Within r2SCAN+rVV10, half-Heusler LiZnP (uniaxial [111] strain of -1.5%) is found to have a theoretical smallest direct gap of 2.169 eV.